crystal & space group & case & theory & remark & result \\
\hline
Zr2SnN & P63/mmc & - & r2SCAN & - & volume 17.3 Å³ per atom \\
tetragonal Fe2Ni3Au & #123 & keeping the Fe2Ni3Cu lattice & HSEsol & - & calculated band gap 0.00 eV \\
monoclinic VNb2N3 & #8 & - & AM05 & - & calculated band gap 0.00 eV \\
orthorhombic Cs2Ag2TiTe4 & #21 & - & PBEsol & doubtful & mean electronic relative permittivity 6.904; long-wavelength refractive index (mean over directions) 2.627 \\
rhombohedral GeIn2S2Te2 & #160 & keeping the SnIn2S2Te2 lattice & rVV10 & - & density of states within about 0.2 eV of the Fermi level 0.296 states/eV per atom \\
tetragonal ZrTiNi2Cu2In2 & #115 & - & MACE-MPA-0 (machine-learned potential) & - & shear modulus (Hill average) 55.20 GPa; Young's modulus (Hill average) 145.3 GPa; elastic constant C11 228.7 GPa; elastic constant C12 54.90 GPa; elastic constant C13 111.7 GPa; elastic constant C33 168.3 GPa \\
trigonal Ga4Te3Se & #156 & - & MACE-MPA-0+D3(BJ) (machine-learned potential) & without LO-TO splitting & highest zone-center phonon frequency 257 cm⁻¹ \\
In2Ga5P3Bi4 & R3m & - & PET-OMat-S (machine-learned potential) & - & elastic constant C44 21.14 GPa; Poisson's ratio (Hill average) 0.273; longitudinal speed of sound in a polycrystal 3.476 km/s; transverse speed of sound in a polycrystal 1.942 km/s; elastic Debye temperature 208.2 K \\
TiCoSi & P-62m & -1.2% uniaxial strain along [11-20] & PBEsol+DMFT & - & largest lasting moment of a d shell in the paramagnet 0.160 μB; largest instantaneous moment of a d shell 1.608 μB; mass enhancement of the quasiparticles 1.282 \\
hexagonal CsY2TlSe4 & #187 & +1% [0001] uniaxial strain, lateral dimensions fixed & r2SCAN & - & lowest optical phonon at the zone centre (negative if imaginary) 33.93 cm⁻¹; mean electronic relative permittivity 5.892; long-wavelength refractive index (mean over directions) 2.427; birefringence (extraordinary less ordinary index) -0.070 \\
orthorhombic Ti3GeO8 & #47 & - & r2SCAN & without LO-TO splitting & highest zone-center phonon frequency 829 cm⁻¹ \\
Hf4Ta4Se3S & I4mm & - & rev-vdW-DF2 & - & density of states within about 0.4 eV of the Fermi level 0.537 states/eV per atom \\
tetragonal Cu3SbTe4 & #121 & - & AM05 & - & density of states within about 0.2 eV of the Fermi level 0.407 states/eV per atom \\
LiAlTe2O8 & C2/m & on the lattice of LiAlSe2O8 & PBEsol & doubtful & mean electronic relative permittivity 3.945; long-wavelength refractive index (mean over directions) 1.986 \\
orthorhombic KCuSe & #63 & - & HSE12s & - & lowest optical phonon at the zone centre (negative if imaginary) 37.31 cm⁻¹ \\
hexagonal La2TeS & #194 & - & PET-MAD-S 1.6 (machine-learned potential) & - & lowest optical phonon at the zone centre (negative if imaginary) 54.40 cm⁻¹ \\
KNaAg2Se2 & P-3m1 & - & TPSSh & - & calculated smallest direct gap 0.713 eV \\
rhombohedral NaYBi2O6 & #146 & - & r2SCAN & - & formation energy -1.88 eV per atom \\
cubic Mg2PtAg & #225 & - & r2SCAN & without LO-TO splitting & highest zone-center phonon frequency 285 cm⁻¹ \\
Sc6TeO12 & R-3 & - & SevenNet-0 (machine-learned potential) & - & formation energy -3.10 eV per atom \\
Zr2As & I4/mmm & - & HSE06 & without LO-TO splitting & highest zone-center phonon frequency 297 cm⁻¹ \\
orthorhombic Cd2ZnTe3 & #44 & - & PBEsol & without LO-TO splitting & highest zone-center phonon frequency 176 cm⁻¹ \\
D022 NbPd3 & I4/mmm & - & PBEsol+DMFT & - & largest lasting moment of a d shell in the paramagnet 0.176 μB; largest instantaneous moment of a d shell 1.771 μB; mass enhancement of the quasiparticles 1.153 \\
Li2O & Pnma & -2.4% biaxial strain in the (001) plane & PBEsol & - & energy relative to the unstrained cell 5.328 meV/atom; mean in-plane stress, positive in tension -4.888 GPa \\